Simulation summary

Co-Ag-Sn compound Co15AgSn4 in P4/mmm / HISS / D(E) averaged from about 0.4 eV below to about 0.4 eV above EF 0.247 states/eV per atom / spin polarization around the Fermi energy -8.93 % / maximum spin magnetic moment on a single atom 2.048 μB
AgC2N3 in Pnma, -1.5% biaxial strain in the (001) plane / HSE06 / calculated band gap Eg 4.69 eV